## SnO2(110) (rutile, fluorinated, F coverage 9.3 nm⁻²), reaction Sn* + 4 F* + NH3(g) → Sn vacancy + SnF4(NH3)(g) at a top Sn atom (originally bonded to 5 O and 1 F), A = 1.29 nm² per surface cell
ωB97M-V//r2SCAN+rVV10 results
remark: not checked against measurements; sensitive to the slab's thickness
energy change of the overall reaction per etched atom: 4.70 eV

## amorphous In-Zn oxide (In:Zn = 1:5), O atom (bonded to 1 In and 3 Zn at 1.95 to 2.18 Å), defect-free, quenched sample 4
HSE06 on r2SCAN geometries results
remark: such values missed their lab check; a learned potential made the glass
¹⁷O quadrupolar coupling constant C_Q: 0.46 MHz

## clean Ir(111), ordered monolayer of the sulfonic acid C4H10O3S (R-SO3H → RSO3* + ½ H2, R = butyl), 3.93 × 10¹⁴ molecules/cm², 1 per cell
rev-vdW-DF2 results
total number of gauche linkages in the tails: 0 per cell
mean number of surface anchoring bonds: 2 per molecule
average O(molecule)–Ir(surface) bond distance: 2.13 Å

## non-crystalline In-Ga oxide of metal composition In:Ga = 1:1, In atom (bonded to 5 O at 2.07 to 2.32 Å), defect-free, melt-quenched sample 6
r²SCAN results
remark: such values missed their lab check, which had only other elements; a learned potential made the glass
¹¹⁵In quadrupole coupling C_Q (eQV_zz/h): 278 MHz
EFG asymmetry parameter η: 0.83

## h-boron nitride [P63/mmc, hexagonal], C–Mg complex (C_{B}–Mg_{B}), at the measured lattice, charge +1, spin 1/2, about C1 symmetry, nucleus: N with 2 B at 1.42 to 1.43 Å and 1 Mg at 1.97 Å, with the most spin
PBEsol on HSE06 geometries results
isotropic part of the nitrogen-14 hyperfine tensor: 30.4 MHz
¹⁴N anisotropic hyperfine constant b (A∥ = a + 2b): 22.7 MHz
quadrupolar coupling constant C_Q for nitrogen-14: 2.24 MHz
net spin within the atom's Voronoi cell: 0.446 electrons

## amorphous In-Zn oxide (In:Zn = 1:2), In atom (bonded to 6 O; 3.48 Å from the defect) at an O vacancy holding one H (charge +1; as H on metal; the missing O was bonded to 4 Zn; nearest metals Zn at 1.9 Å, Zn at 1.9 Å, Zn at 2.4 Å, Zn at 3.1 Å and Zn at 3.2 Å)
LAK on r2SCAN geometries results
remark: such values missed their lab check, which had only other elements; a learned potential made the glass; the sign means little, as η is near 1
¹¹⁵In quadrupole coupling C_Q (eQV_zz/h): -190 MHz

## a single Pt adatom on TiN(111), with a full layer of NH in the places of the next N
rev-vdW-DF2 results
remark: the same calculation in r2SCAN+rVV10 missed its lab check on metal adatoms; the adatom is metastable, as it's lower once it enters or rearranges the surface; it has partly or wholly broken a bond of the surface; an idealized termination
adsorption energy relative to the free atom (negative = bound): -2.222 eV

## gas-phase abstraction Ta((CH3)3CN)(N(CH3)2)3 + CH3 → Ta((CH3)3CN)(CH3NCH2)(N(CH3)2)2 + CH4
transition-state theory with Eckart tunneling on PW6B95-D3(BJ)//ωB97X-D3(BJ) results
remark: not checked against measurements
log10 k at 100 °C (high-pressure limit, k in cm³ molecule⁻¹ s⁻¹): -15.7
log10 k at 200 °C (high-pressure limit, k in cm³ molecule⁻¹ s⁻¹): -15.1
log10 k at 300 °C (high-pressure limit, k in cm³ molecule⁻¹ s⁻¹): -14.8
log10 k at 400 °C (high-pressure limit, k in cm³ molecule⁻¹ s⁻¹): -14.4

## surface-hydroxylated m-HfO2(-111) (2.3 OH_t and 2.3 OH_br per nm²), N atom (in C3H9HfNO; bonded to 2 C and Hf) of the adsorbed product of the step (O)2Hf(NEtMe)2* + H2O → (O)2Hf(NEtMe)(OH)* + HNEtMe (earlier: Hf(NEtMe)4 binds at O-H and loses NEtMe as HNEtMe, then the grafted group loses NEtMe as HNEtMe to another O-H), θ = 0.76 nm⁻²
PBEsol ΔSCF on r2SCAN+rVV10 geometries results
remark: not checked against measurements; the product may have lower forms
nitrogen 1s core-level shift (CLS) from the N site with 2 C and one Hf as nearest neighbours in an isolated Hf(NEtMe)4 molecule: -0.09 eV

## a shorted capacitor of polar (Pca21) Hf0.5Zr0.5O2 (001) between Ti-ended TiN(111) electrodes, 8 cation planes thick, ordered alloy, rock-salt TiN strained to fit the film, abrupt single-domain model, polarization counted from cubic fluorite, with V in place of all the outermost cations and 1/2 O added for each outermost cation at its top interface, polarized away from the top interface
LDA on r2SCAN+rVV10 geometries results
remark: not checked against measurements; some inner layers became distorted; sensitive to spin
out-of-plane electric field E_z inside the film (negative if antiparallel to P): -8.4 MV/cm

## diamond cubic Si [Fd-3m], Au on Si's site next to interstitial Fe, charge +1, spin 1, about Cs symmetry, nucleus: Si with 4 Si at 2.34 to 2.36 Å, 5.93 Å from the atom with the most spin
HSE06 results
remark: may be spin-contaminated
net spin within the atom's Voronoi cell: -0.029 electrons
s-projected spin magnetization within the atom's PAW sphere: -0.002 electrons
p-orbital spin population in the atom's PAW sphere: -0.012 electrons
d-projected spin magnetization within the atom's PAW sphere: -0.001 electrons

## amorphous In-Ga-Zn-O (In:Ga:Zn = 5:1:3), Zn atom (bonded to 5 O; 2.38 Å from the defect) at interstitial H (charge +1; as a hydroxyl; nearest metals Zn at 2.4 Å, Ga at 2.4 Å, In at 2.4 Å, In at 2.5 Å and Zn at 2.6 Å)
HSE06 on r2SCAN geometries results
remark: such values missed their lab check; a learned potential made the glass; the sign means little, as η is near 1
electric quadrupole interaction constant C_Q(⁶⁷Zn): -21.8 MHz

## hexagonal gallium nitride, Mn–vacancy complex (Mn_{Ga}–V_{N}), M_tot = 3 μ_B at q = +2, M_tot = 4 μ_B at q = +1
r²SCAN results
remark: such values missed their lab check
emission linewidth at 0 K for electron capture by the +2 charge state: 0.38 eV

## fully passivated Ge(100)-2×1 with one SH on each dimer atom along one side of the row and one H on each along the other, band of the Ge-S stretch of SH bonded to Ge (3 modes per cell) at the reacting site before the step S-H* + Hf(NMe2)4 → S-Hf(NMe2)3* + HNMe2, A_cell = 1.3 nm²
r2SCAN+rVV10 results
harmonic band position averaged over modes with intensities as weights: 377 cm⁻¹
harmonic frequency with H replaced by D: 373 cm⁻¹

## amorphous In-Ga oxide (In:Ga = 2:1), Ga atom (with a share of the trapped electrons; neighbours O at 1.87, 1.92 and 1.92 Å; nearest metal In at 2.72 Å; 1.68 Å from the defect) at an O vacancy (charge 0; the missing O was bonded to 2 In and 1 Ga; nearest metals Ga at 1.7 Å, In at 1.9 Å, In at 2.4 Å, In at 3.0 Å and Ga at 3.1 Å)
LAK on r2SCAN geometries results
remark: such values missed their lab check; a learned potential made the glass; the sign means little, as η is near 1
⁷¹Ga quadrupolar coupling constant C_Q: -17.7 MHz
EFG asymmetry parameter η: 0.93

## beta-Si3N4 [P63/m], B on Si's site next to Mg on Si's site, charge -2, spin 1/2, about Cs symmetry, nucleus: Si with 4 N at 1.72 to 1.74 Å, 1.74 Å from the atom with the most spin
HSE06 results
remark: the isotropic part lacks core polarization
²⁹Si isotropic hyperfine coupling constant: 31.9 MHz
²⁹Si anisotropic hyperfine parameter b (with A∥ = a + 2b): -0.90 MHz

## surface of amorphous InGaZnO4, initially clean, with HBr adsorbed at an areal density of 7.7 nm⁻², reaction HBr(g) → HBr(surface, split or whole), A = 1.16 nm² per surface cell
HSE06//r2SCAN+rVV10 results
remark: not checked against measurements; a rebuilt layer, which a real surface needn't reach; one patch of a glass that a learned potential made
interval-averaged reaction energy (coverage from 6.0/nm² to the current coverage): -1.18 eV

## TaAs (tantalum arsenide) [I41md, tetragonal], freestanding 0.59 nm thick membrane with (001) surface orientation, made, 4 atomic layers thick, inequivalent surfaces, Ta-terminated top covered by an ordered oxygen overlayer at 8.4 atoms nm⁻², T = 300 K, current ∥ the less conductive in-plane ⟨100⟩ axis
RPBE on rescaled r2SCAN geometries results
remark: not checked against measurements
ballistic conductance per unit width for a Fermi level shift of -0.2 eV: 2.96 G₀/nm
ballistic conductance per unit width for a Fermi level shift of -0.1 eV: 2.81 G₀/nm
ballistic conductance per unit width for a Fermi level shift of +0.1 eV: 2.96 G₀/nm
ballistic conductance per unit width for a Fermi level shift of +0.2 eV: 3.11 G₀/nm

## 4H-silicon carbide [P63mc, hexagonal], Be–Ga complex (Be_{Si}–Ga_{Si}), lowest-energy configuration for each charge state
HSE06 results
remark: the spin is unsure; the pair may not be bound; not checked against measurements
trap level E_t − E_v (2-/-): 1.00 eV
pressure coefficient of the energy separation from the VBM up to the (-1/-2) level: 3 meV/GPa
linear pressure coefficient of E_CBM − ε(-1/-2): 0 meV/GPa

## precursor complex for the gas-phase RhCl(PF3)2 + SiCl2 → Rh(SiCl3)(PF3)2 insertion, singlet spin state
ωB97M-V//ωB97X-D3(BJ) results
remark: not checked against measurements
ΔH(298 K) relative to separated reactants: -137.4 kJ mol⁻¹

## zinc-blende gallium arsenide, Be–vacancy complex (Be_{Ga}–V_{As}), charge +1, spin 1/2, about Cs symmetry, nucleus: Ga with 4 As at 2.45 to 2.48 Å, 4.04 Å from the atom with the most spin, mean of 2 alike
PBEsol on HSE06 geometries results
remark: this charge is never the stable one
net spin within the atom's Voronoi cell: 0.016 electrons

## HfSiO4 [I41/amd], La on Hf's site, net spin 2 μB at charge +1 and 1 μB at charge 0
r²SCAN results
remark: less sure for a partly filled level; one charge would lose its carrier to a band; depends on the cell's size; such values missed their lab check
emission linewidth at 0 K for electron capture by the +1 charge state: 0.41 eV

## Al(Me-amd)Cl2 adsorbed on Al-terminated RuAl(100), Me-amd: N,N'-dimethylacetamidinate
rev-vdW-DF2 results
remark: this method missed its lab check on binding energies
Gibbs adsorption energy within the harmonic approximation at 400 °C and 10 Pa: -0.12 eV

## Be (beryllium) [P63/mmc, hexagonal], under uniaxial tension along [10-10], all other stress components relaxed
r²SCAN results
length of the most stretched Be–Be bond at 0% tensile strain: 2.263 Å
length of the most stretched Be–Be bond at 1% tensile strain: 2.280 Å
length of the most stretched Be–Be bond at 2.5% tensile strain: 2.305 Å
length of the most stretched Be–Be bond at 5% tensile strain: 2.348 Å
length of the most stretched Be–Be bond at 7.5% tensile strain: 2.391 Å
length of the most stretched Be–Be bond at 10% tensile strain: 2.435 Å